Calculated properties

PET-OMAD-S (machine-learned potential) gives orthorhombic SnCa2S3 (space group Immm) a Hill shear modulus of 33.93 GPa, a polycrystalline Young's modulus (Hill) of 85.47 GPa, a max. Γ phonon freq. (computed cell) of 245.2 cm⁻¹, a ν_VRH of 0.260, a polycrystalline longitudinal sound velocity of 5.426 km/s and a shear sound speed (polycrystalline) of 3.092 km/s. PET-MAD-S 1.6 (machine-learned potential) gives trigonal Rb6OPo2 (space group P-3m1) a Hill shear modulus of 4.36 GPa, a polycrystalline Young's modulus (Hill) of 11.82 GPa, a stiffness matrix element C11 of 29.76 GPa, a stiffness matrix element C12 of 5.93 GPa, a stiffness matrix element C13 of 7.50 GPa and a stiffness matrix element C33 of 21.59 GPa. PBEsol+D3(BJ)-ATM predicts that trigonal K3H2Br (space group P-3m1) has a Hill shear modulus of 10.25 GPa, a polycrystalline Young's modulus (Hill) of 25.28 GPa, a stiffness matrix element C11 of 27.67 GPa, a stiffness matrix element C12 of 9.27 GPa and a stiffness matrix element C13 of 10.71 GPa. PBEsol predicts that orthorhombic Al3W3Nb2TaTi3 (space group Imm2) has a Hill shear modulus of 59.05 GPa, a polycrystalline Young's modulus (Hill) of 160.2 GPa, an energy relative to the composition-weighted average of TiNbWAl and TiTaWAl in their F-43m forms of -0.161 meV atom⁻¹, a ν_VRH of 0.356, a polycrystalline longitudinal sound velocity of 5.188 km/s and a shear sound speed (polycrystalline) of 2.450 km/s. PET-OMAD-S (machine-learned potential) gives cubic GaTa3 (space group Pm-3n) a Hill shear modulus of 67.19 GPa, a polycrystalline Young's modulus (Hill) of 178.9 GPa, a stiffness matrix element C11 of 323.4 GPa, a stiffness matrix element C12 of 103.4 GPa, a stiffness matrix element C44 of 47.76 GPa and a ν_VRH of 0.331. PET-MAD-S 1.6 (machine-learned potential) gives rhombohedral SnPbSSe (space group R-3m) a Hill shear modulus of 24.84 GPa, a polycrystalline Young's modulus (Hill) of 64.11 GPa, a stiffness matrix element C11 of 83.18 GPa, a stiffness matrix element C12 of 29.55 GPa, a stiffness matrix element C13 of 40.73 GPa and a stiffness matrix element C33 of 70.26 GPa. PET-OMAD-S (machine-learned potential) gives rhombohedral Al4BP5 (space group R3m) a Hill shear modulus of 46.26 GPa, a polycrystalline Young's modulus (Hill) of 118.5 GPa, a stiffness matrix element C11 of 149.6 GPa, a stiffness matrix element C12 of 58.68 GPa, a stiffness matrix element C13 of 50.72 GPa and a stiffness matrix element C33 of 195.6 GPa. PET-OMAD-S (machine-learned potential) gives tetragonal Mg2ScSb (space group P4/mmm) a Hill shear modulus of 22.13 GPa, a polycrystalline Young's modulus (Hill) of 57.89 GPa, a stiffness matrix element C11 of 77.80 GPa, a stiffness matrix element C12 of 64.81 GPa, a stiffness matrix element C13 of 27.04 GPa and a stiffness matrix element C33 of 70.63 GPa.